Computed values

HoCoNi in Imma; r2SCAN (remark: 4f moments left out); largest atomic moment: 1.52 μB; magnetisation: 0.00 T; size of the spin polarisation at Fermi level: 0.00 %; lead of parallel spins over the best other order: -9 meV per magnetic atom
Ca47MnSn16O16 in I4/mmm, #139; r2SCAN (remark: the magnetic order is undecided); largest atomic moment: 4.18 μB; magnetisation: 0.03 T; lead of parallel spins over the best other order: -1 meV per magnetic atom
Sc7HfW12O48 in P1, #1; r2SCAN; largest atomic moment: 0.05 μB; magnetisation: 0.01 T
K3GdBr3Cl3 in R3; r2SCAN+rVV10 (remark: the magnetic order is undecided); largest atomic moment: 6.95 μB; magnetisation: 0.24 T; lead of parallel spins over the best other order: 0.0 meV per magnetic atom